Calculations on Si–N bond cleavage in the silicon nitride cluster model Si(OH)3-NH2 by HF with acetic acid in aqueous solution (reactants plus 3 explicit H2O, preformed etchant complex conc. 1 M, associative mechanism) with ωB97M-V/C-PCM//B3LYP-D4 (remark: this method missed its lab check) yield a Gibbs free energy of the reactant complex relative to the separated reactants at 25 °C of -9.8 kJ/mol, a ΔG of TS1 for Si-F bond formation at 25 °C with respect to the separate reactants of 1.5 kJ/mol, a ΔG of the adduct intermediate with respect to the separate reactants at 25 °C of -45.9 kJ/mol, a Gibbs free energy of TS2 (Si–N bond cleavage) relative to the separated reactants at 25 °C of -29.6 kJ/mol and a G_rel of the product complex (25 °C, reference: infinitely separated reactants) of -75.7 kJ/mol.

Calculations on gaseous SnH2(NH3) (name: amminedihydridotin) with ωB97M-V//ωB97X-D3(BJ) yield a contribution of tin 5p atomic orbitals to the molecular orbital that loses an electron on vertical ionization of 56 %, a contribution of tin 5s atomic orbitals to the molecular orbital that loses an electron on vertical ionization of 23 %, a contribution of hydrogen 1s atomic orbitals to the molecular orbital that loses an electron on vertical ionization of 18 % and an RMS radius of the vertically ionized orbital of 1.8 Å.

With r²SCAN-D4/SMD//B3LYP-D4, we obtain for the aqueous cleavage of the Si-O bond of Si(OPO(OH)2)(OSiH3)2-OSiH3 (a cluster model of SiO2) by HF (extra explicit waters: 3, etchant: 1 M, mechanism: associative) (remark: this method missed its lab check) a Gibbs free energy of the reactant complex relative to the separated reactants at 25 °C of -10.6 kJ/mol, a Gibbs energy of activation for TS1 measured from the separated reactants (Si-F formation and H transfer, 25 °C) of 19.9 kJ/mol, a free energy of intermediate 1 (adduct) at 25 °C with respect to the separated reactants of -3.1 kJ/mol, a Gibbs free energy of the second transition state (H transfer) relative to the separated reactants at 25 °C of 7.9 kJ/mol, a Gibbs free energy change from the separated reactants to the second intermediate, an adduct, at 25 °C of 11.6 kJ/mol and a ΔG‡ for Si-O bond cleavage via TS3 measured from the separated reactants at 25 °C of 19.4 kJ/mol.

Calculations on Ca3Hg2 in P4/mbm (r2SCAN structure) with LAK yield a product of bulk resistivity and electron mean free path for current along a, with constant mean free path of 17.4 ×10⁻¹⁶ Ω m², a c-axis ρ₀λ figure of merit in the constant-mean-free-path approximation of 15.0 ×10⁻¹⁶ Ω m² and a resistivity × mean free path (constant MFP, based on direction-averaged conductivity) of 16.5 ×10⁻¹⁶ Ω m².

Calculations on a (001)-oriented rock-salt MgO/BeO superlattice (4 and 2 cation planes in turn, stress-free, space group Pmn21, pseudocubic axes a ≤ b, single domain at 0 K and fixed strain) with DFT-LDA (remark: not checked against measurements; the rock-salt cell is probably only metastable; r2SCAN+rVV10 misses the rise in permittivity seen in real (Be,Mg)O films) yield a Tr(ε_static)/3 of 10.6, a zero-frequency relative permittivity along the layer normal of 11.3, a static dielectric constant along a of 10.3, an εb(0) of 10.3 and a static εr along c of 11.3.

Calculations on an O atom (bonded to 1 In and 2 Ga; 3.02 Å from the defect) (the higher in coupling of 2 such) at interstitial H (charge +1; as a hydroxyl; nearest metals Ga at 2.5 Å, Ga at 2.6 Å, In at 2.6 Å, Ga at 2.9 Å and Zn at 3.1 Å) in am-InGaZnO4 with HSE06 on r²SCAN geometries (remark: such values missed their lab check; a learned potential made the glass) yield a ¹⁷O quadrupole coupling C_Q (eQV_zz/h) of 4.85 MHz.

Calculations on the reaction SiMe2(NMe2)2 → SiMe2(NMe2)* + NMe2* (SiMe2(NMe2)2 = bis(dimethylamino)dimethylsilane) on bare W(110) surface (slab cell with a surface area of 1.13 nm²) with r²SCAN+rVV10 (remark: crowded by its periodic images) yield a net Bader charge of the reacting W atom at the TS of 0.05 e, a net Bader charge of the reacting Si atom at the TS of 2.03 e and a net Bader charge of the reacting N atom at the TS of -1.21 e.

With r2SCAN meta-GGA, we obtain for Mn on Si's site in 4H-SiC in P63mc (on the 2a site with 4 C neighbours at a mean 1.88 Å) a net atomic charge of Mn from Bader analysis, defect charge state +1 of 1.30 e, a net atomic charge of Mn from Bader analysis, defect charge state 0 of 1.29 e, a net atomic charge of Mn from Bader analysis, defect charge state -1 of 1.25 e and a net atomic charge of Mn from Bader analysis, defect charge state -2 of 1.16 e.